Computed values

- slab of Ge(111) whose top-layer atoms are each capped with one H, etch step (*Ge)3GeH + NF2(g) → (*Ge)3Ge• + NHF2(g) (NF2• taking H), 1.25 nm² surface cell: rev-vdW-DF2//r²SCAN+rVV10 (remark: r2SCAN+rVV10 missed its lab check on barriers; semilocal DFT tends to lower or remove radicals' barriers) activation energy from the adsorbed state 0.10 eV, E(TS) − E(separated reactants) 0.00 eV, reverse barrier from the adsorbed products 0.45 eV, overall activation energy (maximum energy rise from any state to any later state, desorption included) 0.20 eV
- HfO₂ (hafnium oxide) [Pca2₁, No. 29], complex formed by carbon at the oxygen position and titanium at the hafnium position (CO–TiHf), charge +1, spin 1/2, on the O site with 3 Hf at a mean 2.10 Å, about C1 symmetry, nucleus: O with 3 Hf at 2.04 to 2.12 Å, 2.64 Å from the atom with the most spin: PBEsol on HSE06 geometries (remark: this charge is never the stable one; the electron may be partly the host's own) isotropic part of the ¹⁷O hyperfine tensor -9.46 MHz, ¹⁷O anisotropic HFCC A_aniso (A∥ = A_iso + 2A_aniso) -4.17 MHz, oxygen-17 quadrupole coupling constant (QCC) 1.61 MHz, spin-up minus spin-down electron count in the atom's Voronoi cell 0.029 electrons
- bare alpha-quartz SiO₂ (0001) with a siloxane (Si–O–Si) bridged termination, N atom (in C9H24HfN3; bonded to 2 C and Hf; one of 3 alike) of the adsorbed product of the step Hf(NEtMe)4 → Hf(NEtMe)3* + NEtMe*, θ = 0.70 nm⁻²: r²SCAN+rVV10 (remark: the product may have lower forms) smallest bond length d(N–C) 1.45 Å, largest bonded N–C distance 1.46 Å, internuclear distance of the nitrogen-hafnium bond 2.04 Å, z coordinate relative to the highest non-hydrogen atom of the slab without adsorbate 3.1 Å
- amorphous In-Ga oxide (In:Ga = 1:2), O atom (neighbours Ga at 1.80 Å (which has 4 O), Ga at 1.87 Å (5 O), In at 2.19 Å (6 O); 2.49 Å from the defect) at an O vacancy (charge +2; the missing O was bonded to 2 In and 2 Ga; nearest metals In at 2.1 Å, Ga at 2.4 Å, Ga at 2.5 Å, In at 2.5 Å and Ga at 3.6 Å), 1 eV broadening, energy scale calibrated to ZnO's measured peak: r²SCAN with a full core hole (remark: not checked against measurements; a learned potential made the glass) absolute height of the 1st of 4 peaks in the oxygen K-edge absorption spectrum 1.07 Mb, absolute height of the 2nd of 4 peaks in the oxygen K-edge absorption spectrum 0.99 Mb, maximum cross-section of the 3rd of 4 peaks in the O K-edge absorption spectrum 0.54 Mb, σ_abs at the 4th of 4 O K-edge maxima 0.46 Mb
- monoclinic ZrO2 [P21/c], Ge on Zr's site next to La on Zr's site, charge 0, spin 1/2, about C1 symmetry, nucleus: La with 7 O at 2.24 to 2.52 Å, part of the defect, 4.46 Å from the atom with the most spin: HSE06 hybrid DFT (remark: a lower, rearranged state exists; the isotropic part lacks core polarization) isotropic hyperfine constant a_iso of ¹³⁹La 55.6 MHz, axial component T of the ¹³⁹La A-tensor (A∥ = a_iso + 2T) 14.8 MHz
- antimonselite (antimony selenide), aluminum at the antimony position (AlSb), Wyckoff position 4c, 5-fold coordinated by Se, mean distance 2.84 Å, elemental reservoirs: rev-vdW-DF2 with HSE06 band edges (remark: not checked against measurements) formation energy (EF = Eg/2) -1.02 eV, most stable charge state with the Fermi level at midgap 0.00 e
- Ta(110) clean surface, reaction Cl* + AlMe2* → AlMe2Cl (ligand's removal by a reducing agent's fragment; following AlMe2Cl → AlMe2* + Cl*; the grafted Al is bonded to four Ta of the surface), 1.23 nm² surface cell: r²SCAN+rVV10 (remark: not checked against measurements; the starting surface has a lower form) ΔE_rxn (separated products) 3.29 eV
- bimolecular gas-phase insertion step SiHCl + TiF₄ → Ti(SiHClF)F₃: r²SCAN-D4//ωB97X-D3(BJ) (remark: the same calculation in ωB97M-V missed its lab check on transition metals' reaction enthalpies) enthalpy of reaction at 298 K -129.4 kJ/mol
- reaction Ru(hfac)2(CO)2* → Ru(CF3C(O)CC(CF3)O)(hfac)(CO)2* + H* on Ru(0001) precovered with 0.6 hfac per nm², 1.59 nm² cell, hfac: hexafluoroacetylacetonate: harmonic transition-state theory on rev-vdW-DF2 (remark: this method missed its lab check on clean surfaces' barriers; any barrier to entering the layer is left out; may be too fast, as any rise to the separated fragments isn't counted) log10 of the probability of reaction per impinging gas molecule at 300 °C, provided the layer does not block it 0.0
- Cu (copper) [Fm3̄m, No. 225], periodically ordered alloy containing 1 Mn_Cu per 16 Cu lattice sites, charge-neutral Cu₁₅Mn supercell (Im-3m) under uniaxial tensile stress along [110]: RPBE true stress at 1% elongation 1.11 GPa, true stress at 2.5% elongation 2.47 GPa, true stress at 5% elongation 3.86 GPa, true stress at 6.2% elongation 4.16 GPa, true stress at 7.5% elongation 4.19 GPa, true stress at 8.8% elongation 4.08 GPa
- fluorinated α-Al2O3(0001), with 15.3 F per nm², ligand transfer F* + BI3 → I* + BFI2, which hands I to a top Al atom (originally bonded to 3 O and 3 F), 1.37 nm² cell: r²SCAN+rVV10 (remark: not checked against measurements) initial-state adsorption energy E_ads (negative values indicate binding) -0.40 eV, energy of the separated products relative to the separated reactants, in the most stable surface configuration found 1.14 eV
- Ni₂Al₃ [P3̄m1, No. 164], tantalum diffusing by the vacancy mechanism, replacing nickel, with a nickel-site vacancy as its partner: r2SCAN meta-GGA (remark: not checked against measurements; may not be converged with the cell's size) solute–vacancy binding energy (positive = attractive) 1.48 eV